* substrate-free ZrO₂ film with a thickness of 8 cation layers, cut parallel to the (111) plane of the polar Pca21 crystal, c as the polar axis, unpassivated: r2SCAN+rVV10 (remark: not checked against measurements) spacing between cation layers 1 and 2 (counted from the polarization's positive face) 2.950 Å, spacing between cation layers 2 and 3 (counted from the polarization's positive face) 2.989 Å, spacing between cation layers 3 and 4 (counted from the polarization's positive face) 2.987 Å, spacing between cation layers 4 and 5 (counted from the polarization's positive face) 2.987 Å, spacing between cation layers 5 and 6 (counted from the polarization's positive face) 2.986 Å, spacing between cation layers 6 and 7 (counted from the polarization's positive face) 2.983 Å
* substrate-free Hf₀.₅Zr₀.₅O₂ film with a thickness of 4 cation layers, cut parallel to the (010) plane of the polar Pca21 crystal, polar axis along c, alternating Hf and Zr planes, clean surfaces: r2SCAN+rVV10 (remark: not checked against measurements) spacing between cation layers 1 and 2 (counted from the surface, mean of both faces) 2.256 Å, spacing between cation layers 2 and 3 (counted from the surface, mean of both faces) 2.708 Å
* substrate-free HfO₂ film with a thickness of 2 cation layers, cut parallel to the (100) plane of the polar Pca21 crystal, bare slab, in-plane cell relaxed, areas taken before relaxation, polar axis [001]: r2SCAN+rVV10 (remark: not checked against measurements; the film left that phase as it relaxed, and what it became depends on the search) spacing between cation layers 1 and 2 (counted from the surface, mean of both faces) 2.389 Å